Formula; Symmetry; Case; Theory; Remark; Result
Mg4Te3S; Pmn21; F on S's site; r2SCAN+rVV10 with HSE06 band edges; -; "zero-phonon energy for hole capture at a centre of charge 0 2.23 eV; relaxation energy for hole capture in charge state 0 0.95 eV; vertical emission energy for radiative hole capture by the 0 state 1.28 eV; luminescence band width at 300 K for capture of a hole by the defect with charge 0 0.54 eV"
scandium iron silicide (Sc2FeSi2); C2/m; (010) face, top layer Sc2FeSi2, then Sc2FeSi2; DFT-r2SCAN; -; local moment on the iron atoms nearest the surface 2.49 μB
La5O13Si3; P63/m; (10-10) face, top layer 2 O, then SiO; DFT-r2SCAN; -; E_surf 0.66 J m-2
MgZn7Se8; F-43m; Hf on Mg's site; DD-RSH-CAM; further charges may be stable; "(2+/+) double donor level above the valence band 1.96 eV; (2+/+) double donor level below the conduction band 1.20 eV"
gallium aluminum phosphide (GaAl3P4); P-43m; substitutional Si on the Ga site; DFT-HSE06; -; "(+/0) donor level above the valence band 2.15 eV; (+/0) donor level below the conduction band 0.16 eV"
LaMnOSb; P4/nmm; (101) face, top layer La, then MnO; DFT-r2SCAN; -; E_surf 0.83 J m-2
bismuth gallium oxide (Bi2GaO5); C2/c; (100) face, top layer half a plane of O, then Bi and, on the other side, top layer half a plane of O, then O and Bi; DFT-r2SCAN; -; "surface energy γ̄ (mean of top and bottom surfaces) 0.61 J m-2; isotropic part of the mean tensile surface stress 0.8 N/m"
AgRuO3; R-3; (01-12) surface, ending in O over Ru, from the bulk band edges; DFT-r2SCAN; -; IP 6.09 eV